Computed values

- HfO2 (Pca21), Y on Hf's site next to Y on Hf's site, charge -1, spin 1/2, about C1 symmetry: DD-PBE0 on HSE06 geometries (remark: this charge is never the stable one; the electron may be partly the host's own) total net spin on hafnium atoms -0.03 electrons, total net spin on oxygen atoms 1.04 electrons, total net spin on yttrium atoms 0.00 electrons
- CH3OH on the (0001) face of ruthenium precovered by N,N′-dimethylacetamidinate at 3.1 per nm², 1.59 nm² cell, Me-amd: N,N'-dimethylacetamidinate: rev-vdW-DF2 (remark: this method missed its lab check on clean surfaces) binding energy to the surface (negative if bound) -0.29 eV